Q: What does r²SCAN give for Ba:HfO<sub>2</sub> in the antipolar Pbca phase, 3.12 cation% Ba, with compensating V_O on 1.56% of O sites (0% biaxial strain relative to the polar phase's (111) plane, lowest-energy orientation for this phase, one Hf<sub>31</sub>BaO<sub>63</sub> SQS cell) (remark: not checked against measurements)?
A: The shortest edge of the pseudocubic cell is 5.026 Å, the middle edge of the pseudocubic cell is 5.095 Å and the longest edge of the pseudocubic cell is 5.261 Å.

Q: What does r²SCAN+rVV10 give for Sc-doped, O-deficient tetragonal Hf<sub>0.5</sub>Zr<sub>0.5</sub>O<sub>2</sub> (P42/nmc) with Sc on 6.25% of cation sites and compensating vacancies on 1.56% of O sites (-3% biaxial strain relative to the polar phase's (001) plane, lowest-energy orientation for this phase, one Hf<sub>15</sub>Zr<sub>15</sub>Sc<sub>2</sub>O<sub>63</sub> SQS cell) (remark: not checked against measurements)?
A: The shortest edge of the pseudocubic cell is 4.889 Å, the middle edge of the pseudocubic cell is 5.084 Å and the longest edge of the pseudocubic cell is 5.208 Å.

Task: estimate the LDA result for Si-doped tetragonal HfO<sub>2</sub> (P42/nmc) with 3.12% of the cation sites substituted (fully relaxed, single Hf<sub>31</sub>SiO<sub>64</sub> SQS) (remark: not checked against measurements).
Answer: shortest edge of the pseudocubic cell 4.999 Å, middle edge of the pseudocubic cell 4.999 Å and longest edge of the pseudocubic cell 5.090 Å

Task: estimate the r²SCAN result for polar orthorhombic HfO<sub>2</sub> with Si substituting for 6.25% of the cations (-1% biaxial strain relative to the polar phase's (001) plane, lowest-energy orientation for this phase, one Hf<sub>30</sub>Si<sub>2</sub>O<sub>64</sub> SQS cell) (remark: not checked against measurements).
Answer: shortest edge of the pseudocubic cell 4.947 Å, middle edge of the pseudocubic cell 5.060 Å and longest edge of the pseudocubic cell 5.245 Å